Computed values

Calculations on LiSr$_2$CuO$_4$ (#123) with HSEsol yield a volume of 13 Å³/atom.